Calculated properties

| formula | symmetry | case | method | work function [eV] |
|---|---|---|---|---|
| Ti (titanium) | - | (0001) thin film, approx. thickness 9 Å, Nb instead of the outermost Ti | DFT (PBEsol) | 4.94 |
| GeSb2Te4 | R-3m | (10-11) surface, 7.3 Å film | DFT (PBEsol) | 4.57 |